Simulation summary

## silver(I) hexafluoroantimonate (AgSbF6) (space group Ia-3, no. 206)
HSE results
computed minimum direct band gap: 3.73 eV
bandgap calculated with spin–orbit coupling (SOC): 3.57 eV
computed direct band gap with SOC: 3.57 eV